Computed values

compound; space group; theory; result
BaMnSiSe₄; P2₁/m; r2SCAN+rVV10; valence-band separation Ev1 − Ev2 within the VBM spin channel 0.08 eV
La₂MgAg₃In₄; P-4m2; r2SCAN; "Vzz(La) 6.85 ×10²¹ V/m²; (Vxx − Vyy)/Vzz at the La site 0.18; unsigned quadrupole coupling constant (QCC) of La 34.1 MHz; highest-frequency La NQR line 7.29 MHz; Vzz(Mg) -0.70 ×10²¹ V/m²; (Vxx − Vyy)/Vzz at the Mg site 0.00"
In₄GaBi; Immm; r2SCAN; "interband ε2 at 3 eV 8.7; interband ε2 at 5 eV 1.9"
LaPd₂Zn₉; I4₁/amd; r2SCAN; "wavelength at the reflectance minimum 410 nm; dip reflectance 50 %"
Sr₂AgSi; R3m; r2SCAN+rVV10; E_f -0.33 eV per atom
ordered SrTe₀.₅S₀.₅; P6₃/mmc; r2SCAN+rVV10; "effective hole mass parallel to the ab plane 0.67 m_e; hole effective mass along the c axis 1.4 m_e"
CeB6; Pm-3m; r2SCAN; "⟨V_Bader⟩(Ce) 19.1 Å3; ⟨V_Bader⟩(B) 8.5 Å3"
NaFeCl3; P21/m; HSE06; max abs(m) in Fe atomic spheres 3.58 Bohr magnetons
C₁₆H₁₆N₂O₂S; P-1; r2SCAN+rVV10; "distance to the convex hull 181 meV atom⁻¹; cohesive energy of the solid 4.98 eV per atom; mass per unit volume 1.44 g/cm3"
Sr₂RhPt₃Si₄; P-4m2; r2SCAN; average volume per atom 18.0 Å³ per atom
Ni₈In₂Sb; C2/m; r2SCAN; "nearest-neighbour spacing d(Ni–Ni) 2.43 Å; Ni–Sb nearest-neighbor distance 2.52 Å; Ni–In nearest-neighbor distance 2.55 Å"
FrMgFeF₆; Imma; r2SCAN+U; E_f -3.19 eV per atom
CaPtIn₅; P4/mmm; r2SCAN; N(EF) including spin-orbit coupling 0.33 per eV per atom
Ba6NiCu; P-31c; r2SCAN; magnetization M 0.06 μ_B/atom
CsKCoCl₄; P2₁/m; r2SCAN+U+rVV10 shifted to the HSE06 gap; "direct absorption onset at α = 1 μm⁻¹ 4.68 eV; calculated absorption onset energy minus bandgap 0.02 eV; direct absorption onset at α = 10 μm⁻¹ 4.87 eV; 589 nm absorption coefficient due to k-conserving transitions 0.00 per μm; ideal PCE at 0.5 μm absorber thickness (direct transitions only) 0.0 %"
MgHfZn₄; P6/mmm; r2SCAN; "5d-projected electron count per Hf site in the occupied bands 4.2; normalized first moment of the occupied Hf 5d projected density of states about EF -2.18 eV; 3d-projected electron count per Zn site in the occupied bands 10; normalized first moment of the occupied Zn 3d projected density of states about EF -7.55 eV"
LiZn₃F₈; Cm; r2SCAN; magnetization M 0.08 μ_B/atom
Ca₂LaSnO; P4/mmm; r2SCAN; "Vzz(Ca) -2.68 ×10²¹ V/m²; (Vxx − Vyy)/Vzz at the Ca site 0.44; unsigned quadrupole coupling constant (QCC) of Ca 2.65 MHz; highest-frequency Ca NQR line 0.556 MHz; Vzz(La) -9.29 ×10²¹ V/m²; (Vxx − Vyy)/Vzz at the La site 0.00"
Y₃Sn₂Si₂; C2/m; r2SCAN; average volume per atom 23.9 Å³ per atom
B19 MoRh; Pmma; r2SCAN; "volume-normalized absorption cross section of a small nanosphere in water (400–700 nm) 6.8 μm²/μm³; volume-normalized absorption cross section of a small nanosphere in water (700–1350 nm) 3.9 μm²/μm³"
YRh5In4; P4/mmm; r2SCAN; "orbital-resolved DOS at EF for Y 4d (eV⁻¹ per Y atom) 0.33; orbital-resolved DOS at EF for Rh 4d (eV⁻¹ per Rh atom) 0.74; orbital-resolved DOS at EF for In 5s (eV⁻¹ per In atom) 0.024; orbital-resolved DOS at EF for In 5p (eV⁻¹ per In atom) 0.25"
Ta₃VGe₂C₂; P3m1; r2SCAN; "C11 309 GPa; C12 154 GPa; C13 170 GPa; C33 320 GPa; C44 181 GPa; C14 7.2 GPa"
Ca₃Ir₂Si₃; Cmcm; r2SCAN; "interband ε2 at 3 eV 8.2; interband ε2 at 5 eV 5.5"
BaNi₂P₄; I4/mmm; r2SCAN; "interband ε2 at 3 eV 10; interband ε2 at 5 eV 6.3"